DFT results

2H-BaNiO3 (space group P63/mmc), Cu substituting for Ni, 1 in 6
functional: r2SCAN
ΔE_sub: 2.4 eV

In2 Pd1 (space group Fm-3m), (111) surface plane, 7.3 Å thin film
functional: PBEsol
remark: doubtful
electron work function: 4.2 eV

Al2 Sn1 Te1 (space group I-42d)
functional: vdW-DF3-opt1
computed maximum bandgap in the neighbourhood of the Fermi energy: 1.046 eV
computed electronic gap between occupied and empty levels: 1.046 eV

As1 Ca1 Ge1 Ru2 (space group I4mm), (100) surface plane, 8.4 Å thin film
functional: LDA
remark: doubtful: it includes the strain energy of another functional's geometry
surface formation energy: 1.9 J m⁻²

MgSn2As2, (11-20) film, about 8 Å thick (on the ordered crystal's own axes), with Pb for the outermost Sn
functional: PBEsol
EA: 4.4 eV

Hf3 Ru1 S1 Zr3 (space group P1)
functional: r2SCAN
formation energy: -0.5 eV atom⁻¹

Au1 Ge3 Sr2 (space group Fmmm), Va_Au^{0} center, 24-atom host supercell
functional: r2SCAN+SOC
mean density of states in a window of roughly ±0.4 eV centred on E_F: 0.267 states/eV per atom

Al2 C4 Ta5 W1 (space group P-3m1)
functional: N12
mean density of states in a window of roughly ±0.4 eV centred on E_F: 0.318 states/eV per atom

InSb3S6 (space group P21/m), sheet, 1 layer
functional: LDA
computed band gap: 0.9 eV

MgIrP (space group Pnma), Al substituting for Mg, 1 in 8
functional: vdW-DF-cx
remark: doubtful: it includes the strain energy of another functional's geometry
ΔE_sub: 1.0 eV

Bi5SbS3Te6 (space group Cm)
functional: r2SCAN+D3(BJ)
mean atomic volume: 32 A^3/atom

CdSnP2 chalcopyrite, Ca_Cd center, 1 in every 8 substituted
functional: r2SCAN+D3(BJ)-ATM
ΔE_sub: -1.3 eV

Hf2 Se6 Sn1, Se_Sn^{0} center in a sheet, 36-atom host supercell
functional: PBEsol
EA: 5.3 eV

Co1 Ga2 (space group Fddd), (010) surface plane, 8.7 Å thin film
functional: r2SCAN
surface formation energy: 1.4 J m⁻²

beta-K2SO4-type Ba2SiO4, Na_Ba center (20-fold site), 1 in every 8 substituted
functional: HSE06
remark: doubtful: it includes the strain energy of another functional's geometry
ΔE_sub: 5.3 eV

In1 Ti3, thin film exposing the (10-10) face, roughly 10 Å in thickness, outermost In sites occupied by Al
functional: PBEsol
net magnetization: 0.1 μB/atom

Ag8 Au1 (space group I4/mmm), (100) surface plane, 4.3 Å thin film
functional: r2SCAN
electron work function: 4.2 eV

Cd2Hg2ZnS5 (space group Cm), (010) surface, 6.1 Å film
functional: HSE12s
E_vac − E_VBM: 6.4 eV

Hf2TiSiC4 (space group P3m1), (11-20) surface, 5.1 Å film
functional: HISS
EA: 2.3 eV

Al1 Ga2 Y6 (space group P-62m)
functional: r2SCAN+SOC
formation energy: -0.4 eV atom⁻¹

B1 C1 Nb4 (space group Fdd2)
functional: MACE-MPA-0 (machine-learned potential)
mean atomic volume: 14 A^3/atom

Ba1 O4 Sn2 Sr1 (space group Pmm2)
functional: MS0
formation energy: -2.1 eV atom⁻¹

Pd2TeSe6 (space group P-31m)
functional: PBEsol
remark: doubtful: it relaxed to a cell whose proportions differ from the given one's by over 8%
elastic tensor component C33: 80.73 GPa
elastic tensor component C44: 41.73 GPa
Poisson's ratio (Hill): 0.333
v_L (polycrystal): 3.982 km s⁻¹
v_t (polycrystal): 1.991 km s⁻¹
Debye temperature Θ_D from the average sound velocity: 241.8 K

Ag2 Al1 Ti3 (space group P4/mmm)
functional: r2SCAN+rVV10
net magnetization: 0.5 μB/atom